At the PBEsol level, HfTiO4 (space group I41/a) shows a volume of 10 Å³/atom.
At the PBE+D3(BJ) level, MnBiInTe4 (space group R3m) shows a volume of 29 Å³/atom.